Relaxed structures from a DFT study of these cases:
- a 2-atom Zn cluster on monolayer 1T-SnS2
- a single Zn adatom on monolayer 1T-SnS2
- a 3-atom Zn cluster on monolayer 1T-SnS2
- a 4-atom Zn cluster on monolayer 1T-SnS2
- a 5-atom Zn cluster on monolayer 1T-SnS2
- a 6-atom Zn cluster on monolayer 1T-SnS2

They can include metastable forms and reference structures, such as a clean host or a free molecule. Learned potentials proposed many of the starting structures, and made any amorphous part.

A slab (S32Sn16Zn3), relaxed in PBEsol:
51
Lattice="14.5828 0 0 7.2914 12.629 0 0 0 21.3437" pbc="T T F"
S 5.444 5.277 1.93
S 3.656 2.106 1.974
S 7.293 2.106 1.975
S 10.935 2.106 1.996
S 14.586 2.108 1.994
S 12.771 5.25 1.978
S 9.114 5.26 1.975
S 16.42 5.255 1.972
S 7.295 8.41 1.975
S 10.933 8.411 1.973
S 14.58 8.421 1.992
S 18.242 8.411 1.973
S 9.102 11.583 1.958
S 12.765 11.584 1.972
S 16.422 11.573 1.978
S 20.05 11.572 1.994
Sn 3.624 0.029 3.403
Sn 7.326 0.014 3.416
Sn 5.474 3.221 3.412
Sn 7.239 6.278 3.413
Sn 10.942 6.278 3.416
Sn 14.618 6.282 3.437
Sn 9.078 9.476 3.403
Sn 12.761 9.471 3.4
Sn 16.451 9.457 3.437
Sn 10.944 0.005 3.477
Sn 14.576 0.004 3.468
Sn 12.759 3.148 3.476
Sn 9.118 3.155 3.475
Sn 16.401 3.156 3.477
Sn 18.22 6.319 3.469
Sn 20.05 9.477 3.477
S 1.837 1.044 4.941
S 3.654 4.213 4.938
S 7.274 4.219 4.938
S 5.47 7.359 4.938
S 16.401 7.37 4.943
S 7.306 10.516 4.941
S 10.909 10.541 4.928
S 5.476 1.004 4.996
S 12.766 1.049 4.961
S 9.102 1.05 4.951
S 10.933 4.221 4.951
S 14.582 4.214 4.953
S 9.16 7.385 4.997
S 12.726 7.383 4.965
S 14.552 10.546 4.965
S 18.224 10.522 4.954
Zn 10.857 8.242 6.394
Zn 12.873 11.736 6.393
Zn 11.894 9.972 7.65

A slab (S32Sn16Zn3), relaxed in rev-vdW-DF2:
51
Lattice="14.7316 0 0 7.3658 12.7579 0 0 0 21.5616" pbc="T T F"
S 3.691 2.134 1.997
S 7.368 2.13 2
S 11.047 2.127 2.027
S 14.735 2.13 2.024
S 5.499 5.33 1.963
S 9.206 5.312 2
S 12.904 5.301 2.003
S 16.588 5.309 2.004
S 7.364 8.494 1.997
S 11.043 8.495 1.983
S 14.733 8.504 2.011
S 18.428 8.496 2.004
S 9.191 11.704 1.972
S 12.896 11.705 1.982
S 16.593 11.69 2.002
S 20.255 11.691 2.023
Sn 3.661 0.027 3.423
Sn 7.4 0.012 3.444
Sn 11.055 6.344 3.445
Sn 9.173 9.574 3.424
Sn 12.889 9.569 3.42
Sn 11.056 0.005 3.518
Sn 14.724 0.004 3.507
Sn 9.212 3.187 3.517
Sn 12.889 3.18 3.518
Sn 16.569 3.187 3.519
Sn 5.53 3.253 3.454
Sn 7.313 6.342 3.453
Sn 14.765 6.348 3.477
Sn 18.405 6.385 3.514
Sn 16.617 9.555 3.477
Sn 20.255 9.573 3.518
S 1.861 1.048 4.987
S 5.529 1.01 5.036
S 9.192 1.058 5.001
S 12.897 1.059 5.014
S 3.689 4.255 4.993
S 7.35 4.262 4.991
S 11.045 4.268 5.001
S 14.731 4.257 5.006
S 5.525 7.436 4.992
S 16.566 7.447 4.996
S 9.255 7.465 5.036
S 12.855 7.461 5.003
S 7.388 10.622 4.987
S 11.022 10.648 4.95
S 18.41 10.63 5.006
S 14.698 10.653 5.002
Zn 10.947 8.299 6.522
Zn 13.018 11.888 6.526
Zn 12.004 10.079 7.757

A slab (S32Sn16Zn3), relaxed in PBEsol:
51
Lattice="14.5828 0 0 7.2914 12.629 0 0 0 21.3437" pbc="T T F"
S 5.469 5.233 1.93
S 3.647 2.12 1.974
S 7.291 2.117 1.977
S 10.934 2.106 1.996
S 14.586 2.107 1.997
S 9.108 5.27 1.973
S 12.763 5.25 1.958
S 16.411 5.27 1.977
S 7.291 8.423 1.971
S 10.928 8.42 1.973
S 14.591 8.421 1.976
S 18.229 8.422 1.974
S 9.109 11.593 1.975
S 12.758 11.57 1.994
S 16.412 11.592 1.976
S 20.051 11.573 1.994
Sn 3.633 0.045 3.438
Sn 7.303 0.041 3.442
Sn 3.704 6.289 3.412
Sn 7.234 6.289 3.413
Sn 10.923 6.281 3.401
Sn 14.596 6.283 3.406
Sn 9.084 9.495 3.413
Sn 12.759 9.47 3.404
Sn 16.436 9.496 3.415
Sn 10.947 0.003 3.476
Sn 14.574 0.003 3.476
Sn 5.47 3.148 3.468
Sn 12.759 3.15 3.47
Sn 9.117 3.156 3.476
Sn 16.402 3.154 3.478
Sn 5.47 9.476 3.475
S 5.466 1.047 4.94
S 3.654 4.218 4.936
S 7.284 4.217 4.939
S 10.937 4.226 4.939
S 14.583 4.226 4.942
S 5.466 7.345 4.936
S 12.757 7.333 4.933
S 7.299 10.515 4.95
S 18.223 10.515 4.95
S 1.827 1.049 4.954
S 9.112 1.051 4.951
S 12.759 1.06 4.961
S 9.148 7.398 4.993
S 16.377 7.396 4.995
S 10.927 10.49 4.965
S 14.59 10.486 4.965
Zn 10.727 8.445 6.392
Zn 14.791 8.424 6.397
Zn 12.757 8.471 7.628

A slab (S32Sn16Zn3), relaxed in rev-vdW-DF2:
51
Lattice="14.7316 0 0 7.3658 12.7579 0 0 0 21.5616" pbc="T T F"
S 3.684 2.143 2
S 7.365 2.14 2.005
S 11.044 2.125 2.026
S 14.734 2.126 2.024
S 5.526 5.286 1.957
S 9.2 5.319 1.994
S 12.889 5.296 1.971
S 16.58 5.318 1.992
S 7.364 8.511 1.998
S 11.036 8.506 1.984
S 14.746 8.508 1.984
S 18.416 8.512 2
S 9.198 11.711 2.003
S 12.89 11.696 2.01
S 16.581 11.712 2.007
S 20.255 11.693 2.029
Sn 11.035 6.346 3.424
Sn 14.745 6.346 3.42
Sn 3.742 6.352 3.447
Sn 7.308 6.352 3.449
Sn 9.179 9.591 3.448
Sn 12.89 9.567 3.421
Sn 3.672 0.047 3.472
Sn 7.376 0.043 3.482
Sn 11.057 0.004 3.523
Sn 14.722 0.004 3.521
Sn 5.526 3.18 3.509
Sn 9.21 3.187 3.519
Sn 12.889 3.181 3.508
Sn 16.569 3.186 3.516
Sn 16.6 9.593 3.452
Sn 20.256 9.574 3.518
S 12.892 7.409 4.947
S 1.846 1.061 5.005
S 5.522 1.057 4.994
S 9.204 1.062 5.009
S 12.89 1.073 5.018
S 3.689 4.257 4.988
S 7.359 4.258 4.991
S 11.051 4.276 4.988
S 14.73 4.277 4.986
S 5.524 7.421 4.988
S 9.252 7.472 5.038
S 16.532 7.468 5.036
S 7.377 10.621 5.004
S 11.048 10.594 5.004
S 14.729 10.592 5.006
S 18.405 10.62 5.007
Zn 10.827 8.533 6.516
Zn 14.967 8.499 6.539
Zn 12.889 8.568 7.764

A slab (S32Sn16Zn4), relaxed in r2SCAN+rVV10:
52
Lattice="14.6212 0 0 7.3106 12.6623 0 0 0 21.4" pbc="T T F"
S 3.724 2.081 1.95
S 14.571 2.106 1.897
S 16.429 5.32 1.91
S 7.285 2.11 2.023
S 10.963 2.099 2.009
S 5.52 5.272 1.984
S 9.115 5.279 2.024
S 12.812 5.269 2.004
S 7.322 8.439 2.016
S 14.639 8.444 2.028
S 10.946 8.463 2.027
S 18.251 8.482 1.996
S 9.164 11.571 1.97
S 12.769 11.621 2.02
S 16.461 11.599 2.032
S 20.047 11.603 1.984
Sn 1.839 3.156 3.265
Sn 12.793 3.134 3.4
Sn 5.499 3.196 3.438
Sn 14.648 6.347 3.412
Sn 18.283 6.376 3.416
Sn 10.947 12.633 3.429
Sn 21.902 12.631 3.391
Sn 9.098 3.147 3.483
Sn 7.308 6.345 3.493
Sn 10.943 6.352 3.451
Sn 5.486 9.496 3.483
Sn 9.129 9.497 3.495
Sn 12.789 9.541 3.501
Sn 16.452 9.498 3.517
Sn 14.668 12.623 3.513
Sn 18.278 12.659 3.506
S 1.841 1.082 4.88
S 12.809 1.083 4.923
S 3.648 4.184 4.903
S 14.673 4.188 4.856
S 5.492 7.386 4.949
S 16.426 7.365 4.937
S 7.317 10.554 4.942
S 9.177 1.046 4.993
S 5.383 1.113 5.014
S 7.272 4.229 4.963
S 11.038 4.225 4.997
S 12.829 7.305 5.024
S 9.119 7.398 4.969
S 14.664 10.525 5.014
S 10.934 10.593 4.966
S 18.279 10.556 4.97
Zn 3.671 2.101 6.392
Zn 12.735 5.294 6.4
Zn 14.432 4.223 7.709
Zn 1.926 2.99 7.761

A slab (S32Sn16Zn4), relaxed in r2SCAN+rVV10:
52
Lattice="14.6212 0 0 7.3106 12.6623 0 0 0 21.4" pbc="T T F"
S 9.177 5.253 1.829
S 10.985 2.109 1.946
S 5.409 5.238 1.905
S 12.805 5.26 1.945
S 7.307 8.524 1.904
S 7.278 2.095 2.004
S 14.641 2.099 2.022
S 16.459 5.23 1.999
S 14.613 8.443 2.022
S 10.962 8.477 2.002
S 18.253 8.455 1.979
S 16.442 11.613 2.023
S 20.15 11.622 2
S 3.661 2.127 2.099
S 9.126 11.594 2.098
S 12.889 11.553 2.067
Sn 7.255 6.363 3.194
Sn 9.146 3.177 3.317
Sn 10.96 6.318 3.314
Sn 12.815 3.154 3.44
Sn 14.662 6.306 3.418
Sn 18.263 6.341 3.442
Sn 20.09 9.505 3.442
Sn 18.318 12.639 3.419
Sn 0.013 0.012 3.545
Sn 1.824 3.149 3.545
Sn 5.463 3.182 3.479
Sn 9.114 9.506 3.477
Sn 12.813 9.507 3.51
Sn 16.449 9.497 3.487
Sn 14.622 12.64 3.511
Sn 3.628 0.015 3.701
S 7.344 4.344 4.805
S 9.048 7.296 4.803
S 5.501 7.377 4.84
S 9.169 1.099 4.913
S 12.748 1.065 4.935
S 10.923 4.246 4.856
S 14.59 4.256 4.935
S 12.771 7.337 4.912
S 16.455 7.383 4.934
S 18.283 10.549 4.933
S 3.674 4.267 4.962
S 7.281 10.513 4.961
S 14.651 10.534 5.001
S 1.618 1.177 5.109
S 5.772 1.243 5.192
S 10.947 10.206 5.191
Zn 7.516 2.267 6.46
Zn 10.933 8.181 6.456
Zn 8.693 4.127 7.408
Zn 9.912 6.233 7.407

A slab (S32Sn16Zn4), relaxed in r2SCAN+rVV10:
52
Lattice="14.6212 0 0 7.3106 12.6623 0 0 0 21.4" pbc="T T F"
S 12.771 5.254 1.915
S 16.491 5.251 1.944
S 14.629 8.472 1.913
S 3.665 2.128 2.024
S 7.313 2.109 2.033
S 10.937 2.101 2.002
S 14.62 2.091 1.979
S 5.472 5.26 2.022
S 9.115 5.274 2.02
S 7.308 8.432 2.018
S 10.96 8.444 1.988
S 18.294 8.452 1.976
S 9.146 11.615 2.02
S 12.782 11.629 2.019
S 16.442 11.639 2
S 20.102 11.609 2.014
Sn 14.64 6.32 3.288
Sn 12.765 3.142 3.419
Sn 16.428 3.141 3.432
Sn 10.97 6.304 3.401
Sn 18.287 6.361 3.429
Sn 9.12 9.507 3.438
Sn 12.819 9.507 3.399
Sn 16.455 9.534 3.414
Sn 3.649 0.044 3.489
Sn 7.314 0 3.515
Sn 5.532 3.138 3.507
Sn 9.141 3.163 3.516
Sn 7.269 6.315 3.489
Sn 20.102 9.506 3.488
Sn 18.279 12.661 3.489
Sn 21.922 12.659 3.49
S 12.792 1.07 4.948
S 10.992 4.242 4.939
S 14.62 4.251 4.897
S 12.863 7.347 4.854
S 16.422 7.372 4.894
S 14.617 10.519 4.936
S 18.263 10.545 4.946
S 5.484 1.047 4.997
S 9.147 1.049 4.977
S 1.817 1.072 4.964
S 7.319 4.223 4.998
S 3.572 4.269 5.016
S 5.462 7.386 4.962
S 9.201 7.416 4.994
S 7.32 10.546 4.959
S 10.972 10.482 4.994
Zn 16.532 5.234 6.465
Zn 10.875 8.493 6.466
Zn 12.672 7.453 7.645
Zn 14.773 6.244 7.716

A slab (S32Sn16Zn4), relaxed in PBEsol:
52
Lattice="14.5828 0 0 7.2914 12.629 0 0 0 21.3437" pbc="T T F"
S 9.164 5.234 1.83
S 5.392 5.213 1.857
S 18.197 8.437 1.925
S 7.295 8.51 1.857
S 7.255 2.073 2.006
S 10.964 2.107 1.959
S 14.592 2.1 2.019
S 12.771 5.238 1.96
S 16.403 5.213 1.959
S 14.567 8.425 1.999
S 10.947 8.466 2.007
S 16.393 11.587 1.998
S 20.092 11.603 1.958
S 3.651 2.075 2.073
S 12.806 11.55 2.084
S 9.142 11.587 2.073
Sn 7.228 6.351 3.158
Sn 9.121 3.17 3.336
Sn 10.93 6.302 3.337
Sn 14.632 6.283 3.406
Sn 18.213 6.329 3.403
Sn 20.031 9.478 3.404
Sn 18.28 12.602 3.406
Sn 0.007 0.01 3.526
Sn 1.817 3.146 3.526
Sn 12.782 3.144 3.479
Sn 5.439 3.181 3.45
Sn 9.079 9.485 3.451
Sn 12.796 9.471 3.515
Sn 16.414 9.467 3.46
Sn 14.601 12.598 3.514
Sn 3.624 0.013 3.647
S 7.293 4.344 4.826
S 8.998 7.299 4.826
S 5.491 7.354 4.815
S 10.882 4.241 4.921
S 3.659 4.254 4.941
S 16.41 7.36 4.919
S 7.26 10.49 4.942
S 18.237 10.523 4.92
S 12.729 1.047 4.957
S 9.159 1.083 4.953
S 14.571 4.239 4.957
S 12.755 7.313 4.953
S 14.626 10.5 5.003
S 1.705 1.12 5.077
S 5.661 1.186 5.17
S 10.917 10.291 5.171
Zn 7.459 2.235 6.304
Zn 10.908 8.21 6.304
Zn 8.747 4.062 7.217
Zn 9.969 6.18 7.217

A slab (S32Sn16Zn4), relaxed in rev-vdW-DF2:
52
Lattice="14.7316 0 0 7.3658 12.7579 0 0 0 21.5616" pbc="T T F"
S 9.248 5.292 1.828
S 5.449 5.272 1.887
S 7.366 8.593 1.888
S 7.326 2.093 2.015
S 11.077 2.118 1.968
S 14.749 2.116 2.042
S 12.911 5.296 1.968
S 16.574 5.27 2
S 14.721 8.512 2.035
S 18.384 8.523 1.977
S 11.058 8.556 2.015
S 16.562 11.7 2.035
S 20.296 11.717 2
S 3.683 2.109 2.094
S 9.222 11.703 2.094
S 12.946 11.662 2.101
Sn 7.306 6.413 3.191
Sn 9.217 3.203 3.344
Sn 11.042 6.365 3.345
Sn 18.463 12.731 3.45
Sn 5.497 3.212 3.48
Sn 12.912 3.177 3.494
Sn 14.78 6.35 3.45
Sn 18.401 6.392 3.46
Sn 9.174 9.581 3.481
Sn 16.579 9.565 3.519
Sn 20.238 9.573 3.46
Sn 14.745 12.73 3.55
Sn 0.008 0.011 3.572
Sn 1.836 3.177 3.572
Sn 12.921 9.57 3.55
Sn 3.66 0.013 3.681
S 7.378 4.376 4.849
S 9.107 7.37 4.85
S 11 4.281 4.927
S 5.556 7.423 4.874
S 9.242 1.108 4.988
S 12.853 1.067 5.002
S 3.706 4.29 4.999
S 14.709 4.282 5.003
S 12.869 7.39 4.988
S 16.578 7.434 4.984
S 7.345 10.593 5
S 18.424 10.631 4.984
S 1.712 1.137 5.135
S 14.762 10.614 5.059
S 5.716 1.202 5.217
S 11.024 10.397 5.218
Zn 7.513 2.265 6.433
Zn 11.003 8.31 6.434
Zn 8.81 4.092 7.459
Zn 10.069 6.272 7.459

A slab (S32Sn16Zn4), relaxed in PBEsol:
52
Lattice="14.5828 0 0 7.2914 12.629 0 0 0 21.3437" pbc="T T F"
S 12.727 5.245 1.901
S 16.45 5.236 1.942
S 14.581 8.456 1.901
S 3.642 2.122 1.998
S 7.296 2.102 1.998
S 10.905 2.094 1.975
S 14.588 2.089 1.962
S 5.452 5.256 1.998
S 9.101 5.265 1.999
S 7.29 8.418 2.002
S 10.931 8.423 1.992
S 18.245 8.423 1.962
S 9.115 11.578 2.002
S 12.751 11.587 2
S 16.399 11.61 1.975
S 20.049 11.578 1.992
Sn 14.596 6.307 3.278
Sn 12.727 3.131 3.401
Sn 16.387 3.131 3.434
Sn 10.94 6.284 3.408
Sn 18.242 6.344 3.434
Sn 9.094 9.483 3.442
Sn 12.788 9.485 3.408
Sn 16.412 9.513 3.402
Sn 3.641 0.048 3.469
Sn 7.293 0 3.496
Sn 5.521 3.128 3.477
Sn 9.116 3.156 3.496
Sn 7.248 6.295 3.469
Sn 20.05 9.48 3.476
Sn 18.233 12.627 3.472
Sn 21.867 12.626 3.476
S 12.759 1.065 4.94
S 10.96 4.219 4.937
S 14.579 4.24 4.908
S 12.833 7.325 4.881
S 16.377 7.355 4.908
S 14.586 10.5 4.937
S 18.218 10.519 4.94
S 5.48 1.045 4.981
S 9.124 1.047 4.962
S 1.816 1.069 4.961
S 7.304 4.203 4.981
S 3.575 4.25 5.023
S 5.451 7.364 4.961
S 9.169 7.39 5.008
S 7.294 10.523 4.958
S 10.945 10.465 5.008
Zn 16.443 5.24 6.336
Zn 10.878 8.453 6.352
Zn 12.618 7.447 7.648
Zn 14.731 6.228 7.672

A slab (S32Sn16Zn4), relaxed in rev-vdW-DF2:
52
Lattice="14.7316 0 0 7.3658 12.7579 0 0 0 21.5616" pbc="T T F"
S 12.864 5.294 1.919
S 14.738 8.539 1.919
S 3.686 2.142 2.021
S 7.372 2.123 2.032
S 11.018 2.113 2.007
S 14.73 2.106 1.986
S 5.513 5.306 2.021
S 9.188 5.313 2.023
S 16.616 5.291 1.951
S 7.363 8.502 2.029
S 11.039 8.511 2
S 18.432 8.517 1.986
S 9.209 11.699 2.029
S 12.884 11.713 2.023
S 16.569 11.728 2.007
S 20.253 11.697 2.026
Sn 14.748 6.37 3.309
Sn 12.859 3.164 3.441
Sn 11.053 6.351 3.428
Sn 12.916 9.579 3.428
Sn 16.58 9.608 3.441
Sn 3.678 0.048 3.508
Sn 7.37 -0.001 3.54
Sn 5.578 3.159 3.519
Sn 9.21 3.187 3.539
Sn 16.553 3.165 3.456
Sn 7.321 6.36 3.509
Sn 18.426 6.409 3.457
Sn 9.188 9.579 3.474
Sn 20.254 9.577 3.521
Sn 18.417 12.756 3.519
Sn 22.088 12.755 3.521
S 14.73 4.285 4.942
S 12.956 7.404 4.904
S 16.544 7.428 4.942
S 1.833 1.085 5.009
S 5.532 1.055 5.038
S 9.217 1.058 5.022
S 12.888 1.079 4.997
S 7.377 4.25 5.039
S 11.076 4.272 4.984
S 5.5 7.439 5.009
S 9.268 7.466 5.046
S 7.374 10.627 5.012
S 11.058 10.568 5.046
S 14.729 10.598 4.983
S 18.4 10.625 4.997
S 3.606 4.297 5.063
Zn 16.645 5.274 6.489
Zn 10.968 8.552 6.491
Zn 14.889 6.288 7.814
Zn 12.747 7.524 7.785

A slab (S32Sn16Zn5), relaxed in r2SCAN+rVV10:
53
Lattice="14.6212 0 0 7.3106 12.6623 0 0 0 21.4" pbc="T T F"
S 5.513 5.217 1.737
S 7.346 2.067 1.949
S 9.183 5.246 1.924
S 16.351 5.245 1.871
S 7.344 8.51 1.941
S 18.248 8.547 1.889
S 3.619 2.089 1.994
S 10.985 2.091 2.045
S 12.774 5.232 2.009
S 14.593 8.485 2.015
S 16.482 11.608 2.037
S 14.603 2.147 2.087
S 10.971 8.451 2.057
S 9.231 11.552 2.091
S 12.796 11.605 2.078
S 20.093 11.61 2.105
Sn 18.245 6.336 3.075
Sn 7.334 6.301 3.232
Sn 5.501 3.173 3.275
Sn 14.569 6.328 3.434
Sn 5.5 9.497 3.415
Sn 9.146 3.152 3.451
Sn 16.422 3.186 3.458
Sn 10.994 6.316 3.472
Sn 9.159 9.502 3.516
Sn 16.424 9.51 3.461
Sn 10.962 12.647 3.543
Sn 14.661 12.636 3.474
Sn 10.983 0.028 3.571
Sn 12.783 3.158 3.558
Sn 12.786 9.499 3.55
Sn 14.607 0.035 3.694
S 3.683 4.373 4.74
S 5.431 7.252 4.711
S 7.254 4.22 4.812
S 5.487 1.137 4.945
S 9.075 7.359 4.931
S 16.484 7.379 4.864
S 9.09 1.072 4.968
S 10.927 4.24 4.955
S 14.637 4.26 4.962
S 12.806 7.387 4.981
S 10.971 10.53 5.032
S 14.64 10.54 4.986
S 18.272 10.45 5.008
S 12.614 1.188 5.122
S 7.296 10.232 5.143
S 2.108 1.276 5.199
Zn 3.877 2.362 6.43
Zn 7.175 8.207 6.449
Zn 18.301 8.138 6.468
Zn 4.68 4.45 7.363
Zn 5.538 6.749 7.444

A slab (S32Sn16Zn5), relaxed in r2SCAN+rVV10:
53
Lattice="14.6212 0 0 7.3106 12.6623 0 0 0 21.4" pbc="T T F"
S 10.881 2.069 1.861
S 14.753 2.16 1.864
S 12.822 5.396 1.909
S 9.252 11.598 1.934
S 20.054 11.558 1.875
S 7.266 2.131 2.043
S 9.083 5.296 2.014
S 7.286 8.389 2.02
S 18.262 8.403 2.044
S 10.989 8.461 1.977
S 14.606 8.459 1.989
S 12.816 11.588 1.993
S 16.453 11.589 1.981
S 3.651 2.076 2.095
S 5.463 5.271 2.104
S 16.409 5.285 2.088
Sn 12.787 3.215 3.12
Sn 7.358 12.629 3.166
Sn 18.247 12.647 3.281
Sn 9.089 3.188 3.424
Sn 10.938 6.387 3.442
Sn 5.476 9.446 3.434
Sn 1.858 3.18 3.531
Sn 14.605 6.416 3.464
Sn 9.176 9.448 3.458
Sn 12.8 9.5 3.504
Sn 16.403 9.468 3.498
Sn 11.057 12.609 3.465
Sn 14.588 12.646 3.516
Sn 5.476 3.164 3.589
Sn 7.285 6.32 3.552
Sn 18.268 6.326 3.588
S 12.834 1.067 4.702
S 10.999 4.146 4.923
S 7.247 10.639 4.945
S 1.807 0.978 4.959
S 5.425 1.029 5.027
S 9.313 1.09 5.002
S 7.33 4.227 5.015
S 14.552 4.251 4.96
S 5.495 7.404 5.022
S 9.122 7.363 4.992
S 12.801 7.384 4.957
S 16.391 7.367 5.016
S 14.593 10.509 5.009
S 10.992 10.57 4.97
S 18.374 10.67 4.981
S 3.63 4.209 5.066
Zn 11.057 2.153 6.234
Zn 20.156 11.7 6.228
Zn 13.567 3.081 6.718
Zn 14.957 0.95 6.754
Zn 12.669 0.982 7.654

A slab (S32Sn16Zn5), relaxed in r2SCAN+rVV10:
53
Lattice="14.6212 0 0 7.3106 12.6623 0 0 0 21.4" pbc="T T F"
S 9.213 11.181 1.428
S 14.704 2.385 1.839
S 19.96 11.483 1.823
S 11.011 8.36 1.929
S 10.959 2.099 1.981
S 9.128 5.254 1.992
S 12.8 5.26 1.994
S 7.268 8.378 2.031
S 14.639 8.501 1.986
S 12.751 11.591 1.996
S 16.403 11.636 2.05
S 7.291 2.102 2.056
S 3.616 2.329 2.078
S 5.49 5.267 2.116
S 16.472 5.303 2.124
S 18.286 8.457 2.085
Sn 7.527 12.599 2.454
Sn 9.169 9.462 3.346
Sn 9.117 3.191 3.434
Sn 12.807 3.161 3.384
Sn 10.97 6.327 3.436
Sn 14.632 6.423 3.44
Sn 12.76 9.486 3.44
Sn 18.301 12.637 3.388
Sn 7.31 6.316 3.535
Sn 5.518 9.491 3.523
Sn 16.44 9.514 3.513
Sn 10.863 12.627 3.512
Sn 14.488 12.632 3.459
Sn 1.871 3.206 3.629
Sn 5.461 3.165 3.586
Sn 18.291 6.361 3.582
S 9.165 1.064 4.943
S 12.709 1.105 4.934
S 10.979 4.176 4.906
S 9.171 7.359 4.9
S 12.818 7.383 4.906
S 10.937 10.318 4.939
S 14.593 10.556 4.942
S 18.303 10.609 4.95
S 5.543 1.069 5.009
S 7.349 4.195 4.991
S 14.569 4.259 4.97
S 5.481 7.415 5.02
S 16.433 7.447 4.999
Zn 7.487 12.613 4.991
S 3.676 4.295 5.086
S 7.37 10.327 5.077
S 1.751 1.46 5.624
Zn 14.678 2.542 6.743
Zn 10.476 1.785 6.754
Zn 19.986 12.104 7.477
Zn 12.595 2.061 7.724

A slab (S32Sn16Zn5), relaxed in r2SCAN+rVV10:
53
Lattice="14.6212 0 0 7.3106 12.6623 0 0 0 21.4" pbc="T T F"
S 7.318 8.395 1.829
S 20.076 11.632 1.82
S 18.157 8.373 1.932
S 9.186 11.634 1.867
S 3.699 2.123 2.032
S 14.594 2.174 1.956
S 5.429 5.261 2.033
S 12.828 5.295 2.016
S 16.426 5.283 2.029
S 10.998 8.377 1.954
S 14.618 8.418 2.028
S 12.826 11.646 2.031
S 16.404 11.565 2.029
S 7.336 2.126 2.083
S 10.99 2.172 2.062
S 9.197 5.266 2.069
Sn 20.044 9.463 3.127
Sn 14.614 0.023 3.204
Sn 9.157 9.478 3.208
Sn 3.702 0.026 3.433
Sn 10.925 0.008 3.423
Sn 7.295 6.293 3.431
Sn 12.815 3.234 3.501
Sn 16.465 3.206 3.495
Sn 11.037 6.314 3.503
Sn 14.621 6.333 3.533
Sn 18.233 6.306 3.505
Sn 12.836 9.491 3.497
Sn 16.403 9.474 3.504
Sn 7.32 0.012 3.555
Sn 5.498 3.167 3.555
Sn 9.145 3.168 3.574
S 7.264 10.524 4.677
S 5.452 7.483 4.926
S 18.345 10.473 4.925
S 1.78 0.953 4.987
S 12.844 1.026 4.975
S 5.472 1.05 5.007
S 9.15 1.053 5.015
S 3.67 4.25 5.018
S 7.314 4.24 5.015
S 10.996 4.238 5.014
S 14.615 4.234 5.003
S 9.134 7.441 4.976
S 12.8 7.363 5.008
S 16.443 7.385 4.991
S 10.85 10.567 4.993
S 14.66 10.556 5.02
Zn 9.043 11.551 6.234
Zn 19.84 9.351 6.472
Zn 14.046 0.049 6.699
Zn 8.887 8.966 6.705
Zn 7.096 10.428 7.466

A slab (S32Sn16Zn5), relaxed in r2SCAN+rVV10:
53
Lattice="14.6212 0 0 7.3106 12.6623 0 0 0 21.4" pbc="T T F"
S 10.944 2.186 1.928
S 14.545 8.439 1.935
S 18.289 8.393 1.886
S 16.354 11.648 1.898
S 20.158 11.611 1.879
S 14.666 2.113 2.008
S 5.491 5.238 2.045
S 16.474 5.232 2.01
S 9.148 5.307 1.988
S 12.76 5.292 1.983
S 7.308 8.407 1.955
S 10.942 8.412 1.991
S 9.174 11.652 2.027
S 3.688 2.097 2.101
S 7.326 2.12 2.079
S 12.789 11.592 2.074
Sn 10.975 0.052 3.183
Sn 16.405 9.46 3.197
Sn 5.515 9.477 3.273
Sn 0.052 0.024 3.429
Sn 3.657 6.276 3.434
Sn 7.273 0.02 3.508
Sn 1.845 3.158 3.547
Sn 12.826 3.221 3.451
Sn 9.15 3.257 3.462
Sn 7.349 6.311 3.489
Sn 10.961 6.336 3.51
Sn 14.584 6.282 3.459
Sn 12.711 9.446 3.466
Sn 9.168 9.483 3.498
Sn 5.485 3.164 3.58
Sn 10.968 12.66 3.574
S 18.225 10.575 4.715
S 12.757 0.966 4.934
S 14.67 10.476 4.946
S 1.814 1.046 5.013
S 5.51 1.043 5.048
S 9.223 1.054 4.954
S 3.659 4.242 5.019
S 7.345 4.213 5.007
S 10.972 4.224 4.959
S 14.631 4.207 5.004
S 9.152 7.345 4.996
S 12.772 7.39 4.972
S 5.397 7.479 4.984
S 16.517 7.475 4.954
S 11.016 10.546 5.021
S 7.168 10.589 4.994
Zn 20.039 11.619 6.247
Zn 18.253 8.49 6.253
Zn 17.417 12.504 6.74
Zn 16.135 10.314 6.762
Zn 18.436 10.456 7.66

A slab (S32Sn16Zn5), relaxed in r2SCAN+rVV10:
53
Lattice="14.6212 0 0 7.3106 12.6623 0 0 0 21.4" pbc="T T F"
S 9.212 11.165 1.422
S 14.701 2.379 1.813
S 19.96 11.477 1.831
S 11.009 8.355 1.938
S 7.291 2.1 2.044
S 10.957 2.096 1.97
S 9.129 5.26 1.989
S 12.806 5.273 1.991
S 7.266 8.376 2.038
S 14.634 8.498 1.999
S 12.749 11.587 1.997
S 3.626 2.334 2.054
S 5.491 5.277 2.108
S 16.464 5.316 2.114
S 18.281 8.46 2.094
S 16.403 11.634 2.053
Sn 7.535 12.597 2.452
Sn 9.116 3.189 3.426
Sn 12.812 3.16 3.369
Sn 10.968 6.327 3.443
Sn 14.632 6.422 3.446
Sn 9.169 9.465 3.358
Sn 18.302 12.637 3.388
Sn 7.309 6.317 3.537
Sn 5.521 9.492 3.535
Sn 12.755 9.488 3.458
Sn 16.438 9.516 3.526
Sn 10.853 12.634 3.507
Sn 14.484 12.633 3.458
Sn 1.875 3.2 3.607
Sn 5.46 3.166 3.571
Sn 18.291 6.36 3.581
S 9.167 1.068 4.942
S 12.713 1.11 4.927
S 10.981 4.174 4.904
S 9.169 7.356 4.91
S 12.817 7.366 4.921
S 5.541 1.075 5.004
S 7.349 4.196 4.986
S 14.575 4.262 4.956
S 5.481 7.411 5.029
S 16.425 7.437 5.008
S 10.937 10.32 4.954
S 14.596 10.562 4.957
S 18.306 10.614 4.963
Zn 7.491 12.611 4.986
S 3.679 4.294 5.076
S 7.371 10.324 5.096
S 1.758 1.461 5.621
Zn 10.491 1.815 6.737
Zn 14.686 2.546 6.734
Zn 19.948 12.129 7.44
Zn 12.606 2.059 7.721
